DFT results

Experiment gives BaFCl (tetragonal, P4/nmm) a refractive index of 1.64 (at 589 nm, single index listed).
Q: What does DFT (LDA) give for BaFCl in No. 216?
A: The lowest q = 0 optical phonon frequency ν_opt (minus sign if imaginary) is 105.2 cm-1, the mean electronic dielectric constant ε_∞ is 2.789, the polarization-averaged long-wavelength refractive index is 1.670 and the n_e − n_o is 0.000.